IrCoSc [Imma, #74]
functional: DFT-r2SCAN
colour CIELAB (L*): 82
colour CIELAB (a*): -1
colour CIELAB (b*): 2
colour CIELAB (C*): 2

Sc3Au5 [P-62m]
functional: DFT-r2SCAN
colour CIELAB (L*): 79
colour CIELAB (a*): -7
colour CIELAB (b*): 8
colour CIELAB (C*): 11

NiCaPN [P4/nmm, #129]
functional: DFT-r2SCAN
colour CIELAB (L*): 54
colour CIELAB (a*): -8
colour CIELAB (b*): -7
colour CIELAB (C*): 10

SnAlV6 [Pm-3, #200]
functional: DFT-r2SCAN
colour CIELAB (L*): 80
colour CIELAB (a*): -3
colour CIELAB (b*): 2
colour CIELAB (C*): 3

ScHfFeRu [F-43m]
functional: DFT-r2SCAN
colour CIELAB (L*): 75
colour CIELAB (a*): 4
colour CIELAB (b*): 0.00
colour CIELAB (C*): 4

BaMgSn [P4/nmm]
functional: DFT-r2SCAN
colour CIELAB (L*): 77
colour CIELAB (a*): 0.00
colour CIELAB (b*): 5
colour CIELAB (C*): 5

Sn3AlPd4Sr2 [P-4m2, #115]
functional: DFT-r2SCAN
colour CIELAB (L*): 86
colour CIELAB (a*): -3
colour CIELAB (b*): 16
colour CIELAB (C*): 16

TaHf3B4 [Pm, #6]
functional: DFT-r2SCAN
colour CIELAB (L*): 73
colour CIELAB (a*): -1
colour CIELAB (b*): 1
colour CIELAB (C*): 2

Ca6Au5Zn [Immm]
functional: DFT-r2SCAN
colour CIELAB (L*): 76
colour CIELAB (a*): 18
colour CIELAB (b*): 12
colour CIELAB (C*): 22

In2Au2PdNiZr2 [P-4m2, #115]
functional: DFT-r2SCAN
colour CIELAB (L*): 72
colour CIELAB (a*): -1
colour CIELAB (b*): -1
colour CIELAB (C*): 2

NbZrTe3 [C2/m, #12]
functional: r2SCAN+rVV10
colour CIELAB (L*): 72
colour CIELAB (a*): 0.00
colour CIELAB (b*): 0.00
colour CIELAB (C*): 0.00

Sn2Hf5 [Cmcm, #63]
functional: DFT-r2SCAN
colour CIELAB (L*): 77
colour CIELAB (a*): -1
colour CIELAB (b*): 3
colour CIELAB (C*): 3

AuAg2Y3 [P4/mmm, #123]
functional: DFT-r2SCAN
colour CIELAB (L*): 70
colour CIELAB (a*): 7
colour CIELAB (b*): 13
colour CIELAB (C*): 15

YRh4Ge6 [I-42m]
functional: DFT-r2SCAN
colour CIELAB (L*): 76
colour CIELAB (a*): -2
colour CIELAB (b*): 1
colour CIELAB (C*): 2

AgAuSe4 [P21/m]
functional: r2SCAN+rVV10
colour CIELAB (L*): 74
colour CIELAB (a*): -2
colour CIELAB (b*): -1
colour CIELAB (C*): 2

Zn4AuLa2Ge3 [P-4m2, #115]
functional: DFT-r2SCAN
colour CIELAB (L*): 79
colour CIELAB (a*): 0.00
colour CIELAB (b*): 1
colour CIELAB (C*): 1

Pd7ScAs2 [I4/mmm, #139]
functional: DFT-r2SCAN
colour CIELAB (L*): 80
colour CIELAB (a*): 3
colour CIELAB (b*): 2
colour CIELAB (C*): 4

GaCo3Nb2 [P6_3/mmc, #194]
functional: DFT-r2SCAN
colour CIELAB (L*): 81
colour CIELAB (a*): 0.00
colour CIELAB (b*): 2
colour CIELAB (C*): 2

Hf6PtSn2 [P-62m]
functional: DFT-r2SCAN
colour CIELAB (L*): 77
colour CIELAB (a*): 2
colour CIELAB (b*): 4
colour CIELAB (C*): 4

TaV3Ru4 [R-3m]
functional: DFT-r2SCAN
colour CIELAB (L*): 81
colour CIELAB (a*): 0.00
colour CIELAB (b*): -2
colour CIELAB (C*): 2

Sc6RuPd [I4/mmm]
functional: DFT-r2SCAN
colour CIELAB (L*): 71
colour CIELAB (a*): 3
colour CIELAB (b*): -3
colour CIELAB (C*): 4

Zr3Te4 [C2/m, #12]
functional: r2SCAN+rVV10
colour CIELAB (L*): 64
colour CIELAB (a*): -1
colour CIELAB (b*): -4
colour CIELAB (C*): 4

GaPt4La2P3 [P-4m2, #115]
functional: DFT-r2SCAN
colour CIELAB (L*): 72
colour CIELAB (a*): 3
colour CIELAB (b*): 1
colour CIELAB (C*): 3

Mn4VTa [F-43m, #216]
functional: DFT-r2SCAN
colour CIELAB (L*): 81
colour CIELAB (a*): 1
colour CIELAB (b*): 0.00
colour CIELAB (C*): 1

ZnAuSc2 [P4/mmm, #123]
functional: DFT-r2SCAN
colour CIELAB (L*): 71
colour CIELAB (a*): 5
colour CIELAB (b*): 3
colour CIELAB (C*): 5

MnAg3TlSe4 [P-43m, #215]
functional: r2SCAN+rVV10
colour CIELAB (L*): 48
colour CIELAB (a*): 13
colour CIELAB (b*): -18
colour CIELAB (C*): 22

SrAuZn2Si [I4mm]
functional: DFT-r2SCAN
colour CIELAB (L*): 78
colour CIELAB (a*): -3
colour CIELAB (b*): -3
colour CIELAB (C*): 4

GaInMgSc [Pmmm, #47]
functional: DFT-r2SCAN
colour CIELAB (L*): 84
colour CIELAB (a*): -2
colour CIELAB (b*): 3
colour CIELAB (C*): 4

BaSrAgGe [F-43m]
functional: DFT-r2SCAN
colour CIELAB (L*): 74
colour CIELAB (a*): 0.00
colour CIELAB (b*): -14
colour CIELAB (C*): 14

Sc3RuPt2 [P-3m1]
functional: DFT-r2SCAN
colour CIELAB (L*): 69
colour CIELAB (a*): 9
colour CIELAB (b*): 4
colour CIELAB (C*): 10

Al3Si [Pm-3m, #221]
functional: DFT-r2SCAN
colour CIELAB (L*): 96
colour CIELAB (a*): -2
colour CIELAB (b*): -1
colour CIELAB (C*): 2

Be8ReMo3 [P3m1, #156]
functional: DFT-r2SCAN
colour CIELAB (L*): 81
colour CIELAB (a*): 1
colour CIELAB (b*): 1
colour CIELAB (C*): 1